Computed values

## tetragonal SrPt2ZnGe(100) slab (space group I-4m2), 4.3 Å thick film
HISS results
density of states within about 0.2 eV of the Fermi energy: 0.345 states/eV per atom